First-principles data

[rVV10] ordered Sn₀.₅Ge₀.₅Sb₂Se₂Te₂ in #8, two-dimensional (2D) nanosheet, number of layers: 1: average nearest-neighbour interatomic distance = 2.879 angstrom, height difference Δz between the highest and lowest atoms = 11.14 angstrom, a = 4.224 angstrom, lattice parameter b = 7.340 angstrom
[DFT (PBEsol)] Si3CGe2 in I-4m2, (100) surface, 3.6 Å film: average nearest-neighbour interatomic distance = 2.076 angstrom, distance between the top and bottom atomic planes of the slab = 5.850 angstrom, separation of the closest pair of atoms = 1.804 angstrom
[DFT (PBEsol)] ordered Hg₀.₅Zn₀.₅Se(11-20) in #156, film 8.3 angstroms in thickness: average nearest-neighbour interatomic distance = 2.453 angstrom, distance between the top and bottom atomic planes of the slab = 6.949 angstrom, separation of the closest pair of atoms = 2.377 angstrom
[DFT (PBE)] ferroelectric lithium niobate(11-20), film 10.4 angstroms in thickness: average nearest-neighbour interatomic distance = 1.884 angstrom, distance between the top and bottom atomic planes of the slab = 9.795 angstrom, separation of the closest pair of atoms = 1.777 angstrom
[DFT (PBE)] zinc germanium nitride(11-20) in #160, film 8.1 angstroms in thickness: average nearest-neighbour interatomic distance = 1.873 angstrom, distance between the top and bottom atomic planes of the slab = 7.014 angstrom, separation of the closest pair of atoms = 1.772 angstrom
[DFT (PBEsol)] ordered TiSi₀.₅Ge₀.₅, slab cut parallel to the (010) plane, ≈7-Å-thick layer with the outermost Ge substituted by Pt, indices in the ordered crystal's lattice basis: average nearest-neighbour interatomic distance = 2.554 angstrom, height difference Δz between the highest and lowest atoms = 5.983 angstrom, distance from a substituent to the closest unsubstituted atom of the slab = 2.505 angstrom
[DFT (PBE)] Zr₂TiN₃(110) in #139, film 6.8 angstroms in thickness: average nearest-neighbour interatomic distance = 2.156 angstrom, distance between the top and bottom atomic planes of the slab = 4.701 angstrom, separation of the closest pair of atoms = 2.005 angstrom
[DFT (PBEsol)] Ni₂GaAs(010) in #26, film 11.4 angstroms in thickness: average nearest-neighbour interatomic distance = 2.309 angstrom, distance between the top and bottom atomic planes of the slab = 9.712 angstrom, separation of the closest pair of atoms = 2.228 angstrom